DFT results

1. Cd-doped tetragonal (P42/nmc) Hf0.5Zr0.5O2 with Cd on 9.38% of cation sites and compensating vacancies on 4.69% of O sites, stress-free, one quasi-random Zr15Hf14Cd3O61 cell: r2SCAN+rVV10 (remark: the tetragonal cell is distorted, and is tetragonal only on average) effective coordination number of Cd 6.3, mean bond length of Cd 2.322 Å, effective coordination number of Hf 6.7, mean bond length of Hf 2.135 Å, effective coordination number of Zr 6.7, mean bond length of Zr 2.147 Å
2. Cd-doped tetragonal (P42/nmc) Hf0.5Zr0.5O2 with Cd on 6.25% of cation sites and compensating vacancies on 3.12% of O sites, stress-free, one quasi-random Hf15Zr15Cd2O62 cell: r2SCAN+rVV10 (remark: the tetragonal cell is distorted, and is tetragonal only on average) effective coordination number of Cd 6.4, mean bond length of Cd 2.336 Å, effective coordination number of Hf 6.6, mean bond length of Hf 2.125 Å, effective coordination number of Zr 6.8, mean bond length of Zr 2.158 Å